Computed values

With HSE06, we obtain for the (101) surface of Cu2GaAlTe4 (I-4) (ending in Te over Al, from the bulk band edges) a CBM depth below vacuum of 3.7 eV. With HSE06, we obtain for the (100) surface plane of Ir2NbSb2Sc (No. 31) (Ir2NbSb2Sc termination above Ir2NbSb2Sc, from the bulk band edges) a CBM depth below vacuum of 3.2 eV. With HSE06, we obtain for the (010) surface plane of AgO4SrV (No. 11) (O termination above SrAgVO2, from the bulk band edges) a CBM depth below vacuum of 3.3 eV. Calculations on the (110) surface plane of ordered Hg0.25Cd0.75Te (No. 215) (Cd2Te2 termination above HgCdTe2, from the bulk band edges) with r²SCAN+rVV10 yield a CBM depth below vacuum of 4.7 eV. Calculations on the (001) surface plane of As3Cd2PSn2 (No. 5) (a half-occupied layer of As termination above Cd, from the bulk band edges) with r²SCAN+rVV10 yield a CBM depth below vacuum of 4.6 eV. With HSE06, we obtain for the (10-1) surface plane of GdP5 (No. 11) (P termination above GdP2, from the bulk band edges) a CBM depth below vacuum of 4.5 eV. Calculations on the (100) surface of NiO (Fm-3m) (ending in NiO over NiO, from the bulk band edges) with HSE06 yield a CBM depth below vacuum of 1.3 eV. Experiment gives NiO (Fm-3m) an electron affinity of 1.8 eV (given as conduction band level). Calculations on the (010) surface plane of Se4V (No. 15) (Se termination above 2 Se, from the bulk band edges) with r²SCAN+rVV10 yield a CBM depth below vacuum of 4.1 eV. With HSE06, we obtain for the (110) surface plane of bixbyite In2O3 (No. 206) (InO2 termination above In2O2, from the bulk band edges) a CBM depth below vacuum of 4.4 eV. Experimentally, In2O3 (Ia-3) has an electron affinity of 4.5 eV. Calculations on the (010) surface plane of BiO4P (No. 11) (O termination above BiPO2, from the bulk band edges) with r²SCAN yield a CBM depth below vacuum of 3.3 eV. With HSE06, we obtain for the (110) surface plane of cubic Lu2O3 (Lu4O6 termination above O, from the bulk band edges) a CBM depth below vacuum of 0.5 eV. Experiment gives Lu2O3 (Ia-3) an electron affinity of 2 eV. With r²SCAN, we obtain for the (110) surface plane of Ge2O6Si (No. 15) (O termination above Ge, from the bulk band edges) a CBM depth below vacuum of 3.6 eV. With r²SCAN, we obtain for the (11-20) surface plane of B6Ba7O18Zr (No. 148) (a half-occupied layer of Ba2O2 termination above Ba, from the bulk band edges) a CBM depth below vacuum of -0.8 eV. Calculations on the (110) surface plane of ordered SrTe0.2Se0.8 (No. 87) (a half-occupied layer of SrTe termination above SrSe, from the bulk band edges) with HSE06 yield a CBM depth below vacuum of 2.4 eV. With HSE06, we obtain for the (100) surface plane of BaLa2S4 (No. 62) (Ba termination above S, from the bulk band edges) a CBM depth below vacuum of 2.1 eV. With HSE06, we obtain for the (010) surface plane of monoclinic double perovskite CoO6Sr2W (O termination above O, from the bulk band edges) a CBM depth below vacuum of 3.1 eV.